Calculated properties

ScNbO4 in C2/m
functional: MACE-MPA-0 (machine-learned potential)
lowest optical phonon at the zone centre (negative if imaginary): 82.34 cm⁻¹

La3FeBi in R3m, rhombohedral
functional: DFT (r2SCAN)
remark: doubtful
lowest optical phonon at the zone centre (negative if imaginary): -51.48 cm⁻¹